Calculated properties

## CdZnS2 (I-42d)
MACE-MPA-0 (machine-learned potential) results
second-order elastic constant C44: 34.26 GPa
ν_VRH: 0.326
polycrystalline longitudinal sound velocity: 4.549 km/s
polycrystalline shear wave velocity: 2.310 km/s
Debye temperature from elastic wave velocities: 271.1 K